Simulation summary

Within ωB97M-V/SMD//B3LYP-D4 with 12 explicit outer waters, the aqueous [Cu(H3SiO4)2]⁻ ion (linear, singlet, ligand bound by 2 O, protonated at O ×6; ligand, in any protonation state: silicate) is found to have a summed IAO partial charge of the outer waters of -0.13 e.